Computed values

amorphous multicomponent oxide with In, Ga and Zn cations in a mole ratio of 3:1:1, O atom (bonded to 3 In and 1 Ga; 3.78 Å from the defect) at interstitial H (charge +1; as a hydroxyl; nearest metals In at 2.5 Å, Ga at 2.6 Å, In at 2.7 Å, In at 2.7 Å and In at 2.8 Å) by r²SCAN (remark: not checked against measurements; a learned potential made the glass; without the cell's charged background, about 0.2 eV higher per unit of positive charge; with the core hole its sign may differ) => initial-state O 1s binding-energy shift (relative to its element's mean in the defect-free film) -0.03 eV, initial-state O 1s binding-energy shift (relative to the same atom without the defect) -0.02 eV
two-atom system of uncharged Be and Xe in free space, energies in the center-of-mass system, collision at zero impact parameter, lowest state found by scalar-relativistic CCSD(T) (remark: not checked against measurements) => distance of closest approach (at 1000 eV) 0.3823 Å, distance of closest approach (at 3000 eV) 0.2369 Å
amorphous Ga2O3, Ga atom (neighbours O at 1.82, 1.83, 1.85 and 1.85 Å; nearest metal Ga at 2.96 Å; 2.15 Å from the defect) at an O vacancy holding one H (charge 0; as H on metal; the missing O was bonded to 3 Ga; nearest metals Ga at 2.2 Å, Ga at 2.4 Å, Ga at 2.6 Å, Ga at 3.1 Å and Ga at 3.3 Å) by r²SCAN (remark: a learned potential made the glass; this form is never the stable one in HSE06) => net s spin on the atom (in its PAW sphere) -0.001 electrons, net p spin on the atom (in its PAW sphere) -0.001 electrons, net d spin on the atom (in its PAW sphere) 0.000 electrons
CCHCHCHCCC adsorbed on Al/Co-terminated CoAl(110) by rev-vdW-DF2 => net Bader charge on the adsorbate -2.49 e, work function change on adsorption (one adsorbate per 0.91 nm²) -0.53 eV, highest harmonic wavenumber of the adsorbate 3076 cm-1